Calculated properties

When a sheet of PbMnBr4 (space group P2/m) (3 layers) is calculated with rVV10, the cleavage energy is 0.3 J/m².
When Pb₃CdS₄ (space group No. 44) is calculated with r²SCAN, the orientationally averaged effective hole mass (harmonic average) is 0.275 m0.
When a (100)-oriented surface of BaAgSn (space group No. 129) (9.7 Å film) is calculated with BEEF-vdW, the DOS near E_F (about ±0.2 eV) is 0.763 states/eV per atom.
We ran BEEF-vdW on a (101̄0)-oriented surface of Ba₂Cu₆P₃ (space group No. 189) (13.3 Å film) and found that its E_vac − E_F is 2.8 eV.
We ran MACE-MPA-0 (machine-learned potential) on the neutral point defect V_Pt in FePt₄Ni₄ (space group No. 139) (27-atom cell, from the pure elements) and found that its E_f is 1.7 eV.
When a (110)-oriented surface of Ti₂ZnAl (space group No. 123) (3.9 Å film) is calculated with HSE06, the DOS near E_F (about ±0.2 eV) is 1.077 states/eV per atom.
We ran PET-OMat-S (machine-learned potential) on a (110)-oriented surface of TiNbMnRu (space group No. 216) (4.3 Å film) and found that its surface formation energy is 2.3 J/m².
We ran PET-OMat-S+D3(BJ) (machine-learned potential) on ThP₂S₆ (space group No. 84) and found that its formation energy is -1.0 eV/atom.
When the point defect Hg_Ga in La₃Co₇Ga₂ (space group No. 12) (1 in 6) is calculated with PBEsol, the cell parameter a is 9.011 Å, the b-axis lattice constant is 5.203 Å, the length of lattice vector c is 8.357 Å, the ⟨d_NN⟩ (dopant site, 6-fold coordination) is 2.568 Å and the lattice volume change on a per-atom basis is 1.300 %.
When the (10-10) surface of Zr6GeSb2 (space group P-62m) (13.0 Å film) is calculated with BEEF-vdW (remark: doubtful: it includes the strain energy of another functional's geometry), the surface formation energy is 1.6 J/m².
We ran r2SCAN+rVV10 on the neutral point defect Hᵢ in Pt₄Si (space group No. 129) (40-atom cell) and found that its DOS near E_F (about ±0.4 eV) is 0.529 states/eV per atom.
We ran HSE06 on Ba4N2FBr (space group R-3m) and found that its computed largest energy gap near the Fermi level is 1.950 eV and its computed energy gap between occupied and unoccupied states is 1.950 eV.
When a (100)-oriented surface of KNaSmTaO₅ (space group No. 129) (5.7 Å film) is calculated with r²SCAN, the surface formation energy is 0.8 J/m².
When the (010) surface of LiCN (space group Pnma) (9.1 Å film) is calculated with PBEsol, the electron affinity (EA) is 2.0 eV.
We ran LDA on a (110)-oriented surface of HfAgZn (space group No. 107) (10.8 Å film) (remark: doubtful: it includes the strain energy of another functional's geometry) and found that its surface formation energy is 1.6 J/m².
When a neutral B interstitial in Ti4BTe2 (space group I4/m) (28-atom cell) is calculated with PBEsol, the DOS near E_F (about ±0.4 eV) is 0.709 states/eV per atom.
When CdIrSn₂ (space group No. 63) is calculated with SOGGA, the computed E_gap is 0.0 eV.
We ran MACE-MPA-0 (machine-learned potential) on MgZr₄N₅ (space group No. 87) and found that its volume is 12 Å³ per atom.
When the neutral point defect V_Cd (next to 3 S and 1 Se) in Cd₃Zn₂SSe₄ (space group No. 8) (30-atom cell, from the pure elements) is calculated with HSE06 (remark: doubtful: it includes the strain energy of another functional's geometry), the E_f is 4.7 eV.
When Ru substituting for Gd in hexagonal Gd2O3 (space group P-3m1) (1 in 12) is calculated with r2SCAN+SOC (remark: doubtful), the net magnetic moment of the simulation cell (spin only) is 77.67 Bohr magnetons, the highest spin moment of any atom is 6.735 Bohr magnetons and the maximum absolute site-resolved orbital moment m_orb is 0.317 Bohr magnetons.
When a (110)-oriented surface of Zr₂TiNi (space group No. 99) (8.7 Å film) is calculated with EAM (force field), the surface formation energy is 1.6 J/m².
We ran r²SCAN on the neutral point defect V_In (14-fold site) in SrAg₄In₈ (space group No. 12) (26-atom cell) and found that its mean radial displacement of the defect's first coordination shell (positive outward) is -0.068 Å and its maximum host-atom displacement is 0.333 Å.
We ran HSE06 on PbGeGa₂F₁₀ (space group No. 5) (remark: doubtful: it includes the strain energy of another functional's geometry) and found that its ΔE_mix vs. C2/c PbGaF₅ and C2/c GeGaF₅ is 13.45 meV atom⁻¹.
We ran EAM (force field) on the (100) surface of PtAgCu2 (space group I4/mmm) (6.0 Å film) and found that its surface formation energy is 1.7 J/m².
We ran HSE12s on a (112̄0)-oriented surface of Sr₂CoCuP₂ (space group No. 187) (5.9 Å film) (remark: doubtful: it includes the strain energy of another functional's geometry) and found that its surface formation energy is 0.6 J/m².
When Si substituting for Al (13-fold site) in Mn3Al10 (space group P63/mmc) (1 in 20) is calculated with HSE06, the DOS near E_F (about ±0.4 eV) is 0.348 states/eV per atom, the spin polarisation near the Fermi level is -4.04 %, the net magnetic moment of the simulation cell (spin only) is 18.58 Bohr magnetons and the highest spin moment of any atom is 3.499 Bohr magnetons.
We ran r²SCAN on Ir4Co (space group C2/m) and found that its cell parameter a is 8.472 Å, its b-axis lattice constant is 3.804 Å and its length of lattice vector c is 5.991 Å.
We ran PET-OMat-S (machine-learned potential) on the neutral point defect Al_Cr in TiCrAlC (space group No. 187) (32-atom cell, from the pure elements) and found that its E_f is 0.9 eV.
We ran HSE06 on the point defect P_C in a sheet of Nb₂CSe₂ (1 in 9) (remark: doubtful: the cells may differ in a second way, such as a distortion that only some of them made, so their differences needn't come from the stated change) and found that its substitution energy E_sub is -0.1 eV.
When Si substituting for Al in HfRhPtAl (space group I-4m2) (1 in 8) is calculated with OFR2, the DOS near E_F (about ±0.4 eV) is 0.459 states/eV per atom.
When Zr₄Ni₈AlGaSb₂ (space group No. 12) is calculated with PBEsol, the volume is 15 Å³ per atom.
We ran r²SCAN on a (100)-oriented surface of SrRh₂As₂ (space group No. 14) (8.4 Å film) and found that its computed E_gap is 0.0 eV.